Simulation summary

Cr<sub>2</sub>O<sub>5</sub>P (No. 15)
functional: r2SCAN+U
largest altermagnetic splitting between spin-up and spin-down bands: 0.14 eV
average AM spin splitting: 0.049 eV
energy of the lowest non-altermagnetic order relative to the lowest altermagnetic order: 0.5 meV per magnetic atom

TlCu2F7 (Imma)
functional: r2SCAN+rVV10
largest altermagnetic splitting between spin-up and spin-down bands: 0.18 eV
average AM spin splitting: 0.033 eV
energy of the lowest non-altermagnetic order relative to the lowest altermagnetic order: 0.4 meV per magnetic atom

CoTeO<sub>3</sub> (No. 62)
functional: r2SCAN+U
largest altermagnetic splitting between spin-up and spin-down bands: 0.14 eV
average AM spin splitting: 0.024 eV
energy of the lowest non-altermagnetic order relative to the lowest altermagnetic order: 0.3 meV per magnetic atom

FeMnCuTe<sub>3</sub> (No. 9)
functional: r²SCAN
largest altermagnetic splitting between spin-up and spin-down bands: 0.31 eV
average AM spin splitting: 0.053 eV
energy of the lowest non-altermagnetic order relative to the lowest altermagnetic order: 3.6 meV per magnetic atom

CoCO3 (R-3c)
functional: r2SCAN+U+rVV10
largest altermagnetic splitting between spin-up and spin-down bands: 0.34 eV
average AM spin splitting: 0.052 eV
energy of the lowest non-altermagnetic order relative to the lowest altermagnetic order: 2.7 meV per magnetic atom

MnZnO<sub>2</sub> (No. 33)
functional: r2SCAN+U
largest altermagnetic splitting between spin-up and spin-down bands: 0.10 eV
average AM spin splitting: 0.013 eV
energy of the lowest non-altermagnetic order relative to the lowest altermagnetic order: 14.4 meV per magnetic atom

NiFeO(SO4) (C2/c)
functional: r2SCAN+U
largest altermagnetic splitting between spin-up and spin-down bands: 0.49 eV
average AM spin splitting: 0.127 eV
energy of the lowest non-altermagnetic order relative to the lowest altermagnetic order: 4.5 meV per magnetic atom

Mn2GeO4 (Fddd)
functional: r2SCAN+U
largest altermagnetic splitting between spin-up and spin-down bands: 0.60 eV
average AM spin splitting: 0.138 eV
energy of the lowest non-altermagnetic order relative to the lowest altermagnetic order: 7.5 meV per magnetic atom